DFT results

## Ti_5 adsorbed on F-covered α-cristobalite SiO$_{2}$(101) (4.9 F/nm²), lowest-energy structure lying parallel to the surface
r2SCAN+rVV10 results
remark: its magnetic state differs between methods; the flat form isn't level
minimum Ti–Ti distance within the cluster: 2.40 Å
shortest distance to a surface O atom: 2.10 Å
Q$_{Bader}$ of the cluster: 1.95 e
net spin magnetization of the cluster by Hirshfeld partitioning: 5.8 μ_B
adhesion energy relative to the free cluster frozen in its supported geometry (positive = bound): 3.94 eV

## clean Ru(0001) surface, reaction Hf(OtBu)4 → C16H35HfO4* + H* (by C-H scission; Hf(OtBu)4 = tetrakis(tert-butoxo)hafnium) at a full inhibitor layer of ethanol (bound by EtOH → C2H5O* + ½ H2; 5.7 per nm²), surface cell area 1.57 nm²
optB88-vdW//r2SCAN+rVV10 results
remark: not checked against measurements; the inhibitors move aside, over an unknown barrier
energy of the transition state with respect to the separated reactants: 0.97 eV
transition-state energy relative to the adsorbed state: 2.12 eV
shift of the transition-state energy by the inhibitor, inhibited less uninhibited surface, each at its best site: 2.69 eV
reaction energy from the separated reactants to the adsorbed products: 0.70 eV